Simulation summary

With r2SCAN+rVV10, we obtain for the reaction O-H* + MoO2Cl2 → O-MoO2Cl* + HCl at a full inhibitor layer of (dimethylamino)trimethylsilane (bound by SiMe3(NMe2) + H* → SiC3H9* + C2H7N; 0.7 per nm²) on methylated a-SiO2 (SiOCH model) with 2.8 Si-CH3 and 1.4 OH per nm² (in-plane cell area 1.45 nm²) (remark: one patch of a glass that a learned potential made; the slab may have a lower form) a reacting H–Cl bond distance at the saddle point of 1.46 Å, a reacting Mo–O bond distance at the saddle point of 2.01 Å, a reacting O–H bond distance at the saddle point of 1.32 Å and a reacting Mo–Cl bond distance at the saddle point of 2.78 Å.
With HSE06-D3(BJ)//r2SCAN+rVV10, we obtain for the reaction SiH3CH3(g) → SiH3* + CH3* (dissociative adsorption) at two neighbouring rebonded atoms at a step's foot (bare Si and bare Si) on otherwise H-terminated Si(001)-(2×1) with rebonded SB steps (in-plane supercell area 4.73 nm²) (remark: not checked against measurements) a reactant adsorption energy (negative if bound) of -0.44 eV and an energy of the product relative to the separated reactants of -2.67 eV.
Calculations on an O atom (neighbours Ga at 1.87 Å (which has 4 O), Ga at 1.88 Å (3 O), Zn at 2.08 Å (4 O), Zn at 2.23 Å (5 O); 3.48 Å from the defect) at an O vacancy holding one H (charge 0; as H on metal; the missing O was bonded to 3 Ga; nearest metals Ga at 1.7 Å, Ga at 2.2 Å, Ga at 2.4 Å, Ga at 3.1 Å and Zn at 3.5 Å) in amorphous ternary oxide containing gallium and zinc in a mole ratio of 5 to 1 with LAK on r2SCAN geometries (remark: not checked against measurements; a learned potential made the glass; this form is never the stable one in HSE06) yield an A_iso(¹⁷O) of -97.0 MHz, a smallest-magnitude ¹⁷O A-tensor principal component of -86.0 MHz, a ¹⁷O hyperfine principal value (intermediate in magnitude) of -87.0 MHz and a largest-magnitude principal component of the oxygen-17 hyperfine interaction of -119 MHz.
Calculations on atomic Cl adsorbed on bare monoclinic HfO2(001) (coverage of 0.95 nm⁻²) with r2SCAN+rVV10 (remark: the surface is metastable, as it has a lower form; a bond of the surface opens) yield a shortest bond from adsorbate Cl to surface Hf of 2.49 Å.
Calculations on gaseous Pd(allyl)H (name: (allyl)hydridopalladium) with r2SCAN-D4//ωB97X-D3(BJ) (remark: not checked against measurements) yield a vertical IE of 8.28 eV, an adiabatic ionization energy (rearranged cation) of 7.06 eV, an EA_vert of 0.62 eV, an adiabatic EA of 0.95 eV and a vertical photodetachment energy of the anion of 1.30 eV.
With LAK, we obtain for hexagonal PbPdLa (P-62m, #189) (relaxed using the r2SCAN functional) a ρ₀λ product along a (constant mean free path approximation) of 60.9 ×10⁻¹⁶ Ω m², a c-axis ρ₀λ figure of merit in the constant-mean-free-path approximation of 25.0 ×10⁻¹⁶ Ω m² and a ρ0λ from the directionally averaged conductivity in the constant-mean-free-path approximation of 41.2 ×10⁻¹⁶ Ω m².
With r2SCAN-D4//PBE0-D3(BJ), we obtain for the gas-phase reaction Ta(OMe)5 + SiH4 → TaH(OMe)4 + SiH3(OMe) (remark: not checked against measurements) a reaction enthalpy ΔHr at T = 298 K of 50.4 kJ/mol.
Calculations on gaseous CH2FCl⁻ (doublet, in loosely held pieces, anion of: chlorofluoromethane) with ωB97X-D3(BJ) yield a spin population (Hirshfeld) of the fluorine atom of 0.12 and a spin population (Hirshfeld) of the chlorine atom of 0.00.
Calculations on the aqueous cleavage of the Si-O bond of SiF3-OGe(OH)3 (a cluster model of SiGe's oxide) by acid hydrolysis with H3O⁺ (3 further explicit waters, etchant at 1 mol/L, associative path) with r2SCAN-D4/SMD//B3LYP-D4 (remark: this method missed its lab check; the change with temperature is unreliable; probably too high, as the hydronium must stay beside the bond) yield a log10 k (Eyring, per bond, k in s⁻¹, 80 °C, 1 M etchant) of 2.9 and a log10 k (Eyring, per bond, k in s⁻¹, 160 °C, 1 M etchant) of 2.6.
Calculations on the reaction Si2H6(g) → Si2H5* + H* (dissociative adsorption) at the two atoms of one dimer (bare Si and bare Si) on clean Si(001)-(2×1) with a single subsurface Sb dopant atom just under the site (in-plane supercell area 2.36 nm²) with r2SCAN+rVV10 yield a change in the product's energy relative to the separated reactants on including ZPE of 0.04 eV.
Calculations on S at the Ir Σ3 (112)[1-10] symmetric tilt GB (fcc) (one segregated atom for every 0.72 nm² of boundary) with RPBE (remark: the same calculation in r2SCAN missed its lab check) yield a solute binding energy at the most stable site relative to a substitutional site in bulk Ir, negative if bound of -1.05 eV.
With RPBE//rev-vdW-DF2, we obtain for N* on Al-terminated γ-TiAl(110) (remark: the same calculation in rev-vdW-DF2 missed its lab check) a formation energy relative to NH3(g) and H2(g) of -0.71 eV.
Calculations on Al2O3 (R-3c) (corundum-type structure, in biaxial tension in (11-20), equal strains in the plane, free along its normal) with r²SCAN yield an in-plane Cauchy stress (σ1 + σ2)/2 under 0.8% biaxial strain of 4.22 GPa, an in-plane Cauchy stress (σ1 + σ2)/2 under 2% biaxial strain of 10.1 GPa, an in-plane Cauchy stress (σ1 + σ2)/2 under 4% biaxial strain of 18.5 GPa, an in-plane Cauchy stress (σ1 + σ2)/2 under 6% biaxial strain of 25.2 GPa and an in-plane Cauchy stress (σ1 + σ2)/2 under 8% biaxial strain of 30.0 GPa.
With optB88-vdW//rev-vdW-DF2, we obtain for H* on Rh(111) with 6.0 pre-adsorbed Cl* per nm² (slab cell with a surface area of 1.01 nm²) (remark: the same calculation in rev-vdW-DF2 missed its lab check on clean surfaces) a formation energy w.r.t. H2 gas of -0.27 eV and a change in adsorption energy relative to the clean surface (positive = weaker binding) of 0.19 eV.
Calculations on the gas-phase reaction La(OH)3 → La(OH)2 + OH with a collision-limit estimate on ωB97M(2)//PBE0-D3(BJ) (remark: not checked against measurements) yield a log10 k∞ (s⁻¹), upper bound, 200 °C of -37.9, a log10 k∞ (s⁻¹), upper bound, 300 °C of -28.3 and a log10 k∞ (s⁻¹), upper bound, 400 °C of -21.5.
Calculations on a Si atom (bonded to 3 O at 1.62 to 1.67 Å and 1 Si at 2.35 Å; 1.4 Å from the defect's centre; 3.1 Å into the amorphous SiO2 from the interface) at an O vacancy (charge 0; 4.0 Å into the amorphous SiO2 from the interface) in a stack of SiO2/Si3N4 with HSE06 ΔSCF (remark: atoms' shifts narrowly missed their lab check; one small model of the interface; the frozen core made Si's shifts 12% too large in test molecules) yield a XPS binding-energy shift of Si 2p from the same atom's defect-free value of -0.56 eV.